{"compound": "a bilayer of GaSe-type GaInSe2 (Se-In-Ga-Se from the bottom) on SnSe2 in AbC AbbA stacking", "system": "sites lettered from the bottom, anions in capitals, strained to a common lattice", "method": "DFT-LDA", "remark": "not checked against measurements", "valence band maximum relative to the vacuum above [eV]": -5.690, "conduction band minimum relative to the vacuum above [eV]": -5.122}
{"compound": "an SnS-type monolayer of Si2STe (Si and S above, Si and Te below)", "system": "relaxed from a polar start", "method": "HSE06 on r2SCAN+rVV10 geometries", "remark": "not checked against measurements; another form is lower than the polar one", "valence band maximum relative to the vacuum above (at 0.78 of the way from Γ to X) [eV]": -4.777, "conduction band minimum relative to the vacuum above (at 0.11 of the way from Y to S) [eV]": -3.510}
{"compound": "AbA–BcB stacking of bilayer MoSSe with its Se-Mo-S sheets in Se-to-Se contact", "system": "-4% in-plane biaxial strain, sites labeled bottom to top, uppercase for anions and lowercase for cations", "method": "HSE06 on r2SCAN+rVV10 geometries", "remark": "not checked against measurements", "valence band maximum relative to the vacuum above (at K) [eV]": -6.324, "share of the valence band maximum on layer 1 from the bottom [%]": 0.00, "share of the valence band maximum on layer 2 from the bottom [%]": 100, "conduction band minimum relative to the vacuum above (at 0.56 of the way from Γ to K) [eV]": -4.468, "share of the conduction band minimum on layer 1 from the bottom [%]": 54, "share of the conduction band minimum on layer 2 from the bottom [%]": 46}
{"compound": "α-In2Se3-type Ga2SSe2 monolayer ordered S-Ga-Se-Ga-Se upward", "system": "reversed form (fourfold metal above) on the polar form's lattice, polar form being the one with its fourfold metal below", "method": "PBEsol with spin-orbit coupling", "remark": "not checked against measurements", "valence band maximum relative to the vacuum above (at Γ) [eV]": -4.721, "conduction band minimum relative to the vacuum above (at Γ) [eV]": -3.600}
{"compound": "AbC BcA-stacked parallel MgBr2-on-ZrSe2 heterobilayer", "system": "anion positions in capital letters, lowest plane first, strained to remove the lattice mismatch", "method": "optB86b-vdW", "remark": "not checked against measurements", "valence band maximum relative to the vacuum above [eV]": -5.669, "conduction band minimum relative to the vacuum above [eV]": -5.197}
{"compound": "a bilayer of ZrSSe (S-Zr-Se from the bottom) on ZrSe2 in AbC AcB stacking", "system": "sites lettered from the bottom, anions in capitals, strained to a common lattice", "method": "rev-vdW-DF2", "remark": "not checked against measurements", "valence band maximum relative to the vacuum above [eV]": -5.684, "conduction band minimum relative to the vacuum above [eV]": -5.380}
{"compound": "monolayer HfSe2 on a polar monolayer of α-In2Se3-type Al2Se3", "system": "1×1 on 1×1 cells, the polar layer strained to fit, the polar layer's dipole towards HfSe2, which lies on its fourfold side", "method": "optB86b-vdW", "remark": "not checked against measurements; rough, as the gap is nearly or fully closed", "valence band maximum relative to the vacuum above [eV]": -5.154, "conduction band minimum relative to the vacuum above [eV]": -5.151}
{"compound": "a bilayer of GaSe-type Ga2SSe (Se-Ga-Ga-S from the bottom) on HfS2 in AbC BccB stacking", "system": "sites lettered from the bottom, anions in capitals, strained to a common lattice", "method": "DFT-LDA", "remark": "not checked against measurements", "valence band maximum relative to the vacuum above [eV]": -6.225, "conduction band minimum relative to the vacuum above [eV]": -5.567}
{"compound": "vertically stacked bilayer of PtSSe over PtSe2 (PtSSe ordered Se-Pt-S from below) in AbC AbC stacking", "system": "anion positions in capital letters, lowest plane first, strained to remove the lattice mismatch", "method": "rev-vdW-DF2 with spin-orbit coupling", "remark": "not checked against measurements", "valence band maximum relative to the vacuum above (at 0.21 of the way from Γ to K) [eV]": -5.854, "share of the valence band maximum on layer 1 from the bottom [%]": 61, "share of the valence band maximum on layer 2 from the bottom [%]": 39, "conduction band minimum relative to the vacuum above (at 0.52 of the way from Γ to M) [eV]": -5.402, "share of the conduction band minimum on layer 1 from the bottom [%]": 55, "share of the conduction band minimum on layer 2 from the bottom [%]": 45}
{"compound": "SnSSe (Se-Sn-S from the bottom) on ZrS2 bilayer with the ZrS2 layer on AbC and the SnSSe layer on BcA sites", "system": "anion positions in capital letters, lowest plane first, strained to remove the lattice mismatch", "method": "rev-vdW-DF2 with spin-orbit coupling", "remark": "not checked against measurements", "valence band maximum relative to the vacuum above (at Γ) [eV]": -6.214, "share of the valence band maximum on layer 1 from the bottom [%]": 1, "share of the valence band maximum on layer 2 from the bottom [%]": 99, "conduction band minimum relative to the vacuum above (at M) [eV]": -5.870, "share of the conduction band minimum on layer 1 from the bottom [%]": 81, "share of the conduction band minimum on layer 2 from the bottom [%]": 19}
{"compound": "parallel bilayer of GaSe-type InS on SnSe2 in AbC AbbA stacking", "system": "anion positions in capital letters, lowest plane first, strained to remove the lattice mismatch", "method": "DFT-LDA", "remark": "not checked against measurements", "valence band maximum relative to the vacuum above [eV]": -6.158, "conduction band minimum relative to the vacuum above [eV]": -5.433}
{"compound": "AbbA BcA stacking configuration of the parallel MgCl2-on-GaS bilayer", "system": "anion positions in capital letters, lowest plane first, strained to remove the lattice mismatch", "method": "rev-vdW-DF2 with spin-orbit coupling", "remark": "not checked against measurements", "valence band maximum relative to the vacuum above (at 0.25 of the way from Γ to K) [eV]": -6.291, "share of the valence band maximum on layer 1 from the bottom [%]": 97, "share of the valence band maximum on layer 2 from the bottom [%]": 3, "conduction band minimum relative to the vacuum above (at Γ) [eV]": -3.900, "share of the conduction band minimum on layer 1 from the bottom [%]": 98, "share of the conduction band minimum on layer 2 from the bottom [%]": 2}
{"compound": "a bilayer of BiTeI (I-Bi-Te from the bottom) on BiTeI (Te-Bi-I from the bottom) in AbC AcB stacking", "system": "sites lettered from the bottom, anions in capitals", "method": "DFT-LDA", "remark": "not checked against measurements", "valence band maximum relative to the vacuum above [eV]": -5.634, "conduction band minimum relative to the vacuum above [eV]": -4.306}
{"compound": "parallel bilayer of CdI2-type PbCl2 in AbC AbC stacking", "system": "stacking sequence read from the bottom up, capital letters denote anions", "method": "HSE06 on r2SCAN+rVV10 geometries", "remark": "not checked against measurements", "valence band maximum relative to the vacuum above (at K) [eV]": -7.895, "share of the valence band maximum on layer 1 from the bottom [%]": 50, "share of the valence band maximum on layer 2 from the bottom [%]": 50, "conduction band minimum relative to the vacuum above (at Γ) [eV]": -4.022, "share of the conduction band minimum on layer 1 from the bottom [%]": 50, "share of the conduction band minimum on layer 2 from the bottom [%]": 50}
{"compound": "parallel bilayer of CdI2-type CaBr2 in AbC AbC stacking", "system": "stacking sequence read from the bottom up, capital letters denote anions", "method": "DFT-LDA", "remark": "not checked against measurements", "valence band maximum relative to the vacuum above [eV]": -7.542, "conduction band minimum relative to the vacuum above [eV]": -3.105}
{"compound": "a bilayer of SnSSe (Se-Sn-S from the bottom) on SnS2 in AbC BaC stacking", "system": "sites lettered from the bottom, anions in capitals, strained to a common lattice", "method": "optB86b-vdW", "remark": "not checked against measurements", "valence band maximum relative to the vacuum above [eV]": -6.333, "conduction band minimum relative to the vacuum above [eV]": -5.735}